First-principles data

α-cristobalite SiO2(101) with 4.9 single silanols per nm², reaction O-Co(C5H5)* + iPrOH → O-Co(OiPr)* + CpH (co-reactant's ligand exchange; following O-H* + CoCp2 → O-Co(C5H5)* + CpH; the grafted Co is bonded to one O and one OH of the surface), 1.63 nm² cell by transition-state theory on ωB97M-V//r²SCAN+rVV10 (remark: r2SCAN+rVV10 missed its lab check on barriers; a second program differs on some of this step's energies; the products lie above the transition state; the reference surface isn't in its lowest form; the reference surface relaxed to a lower form) => log10 of the rate constant of crossing the barrier in s⁻¹ (from the adsorbed state, 100 °C) -2.9, log10 of the rate constant of crossing the barrier in s⁻¹ (from the adsorbed state, 200 °C) 0.2, log10 of the rate constant of crossing the barrier in s⁻¹ (from the adsorbed state, 300 °C) 2.3, log10 of the rate constant of crossing the barrier in s⁻¹ (from the adsorbed state, 400 °C) 3.7
hydroxylated (0001) surface of α-Al2O3 with a bridging OH density of 15.3 nm⁻², reaction O-H* + Sb(OEt)3 → O-Sb(OEt)2* + EtOH (first ligand exchange), 1.37 nm² supercell by transition-state theory on rev-vdW-DF2//r²SCAN+rVV10 (remark: r2SCAN+rVV10 missed its lab check on barriers; this method's largest rise lies between other states) => log10 of the rate constant of crossing the barrier in s⁻¹ (from the adsorbed state, 100 °C) 5.8, log10 of the rate constant of crossing the barrier in s⁻¹ (from the adsorbed state, 200 °C) 7.2, log10 of the rate constant of crossing the barrier in s⁻¹ (from the adsorbed state, 300 °C) 8.1, log10 of the rate constant of crossing the barrier in s⁻¹ (from the adsorbed state, 400 °C) 8.7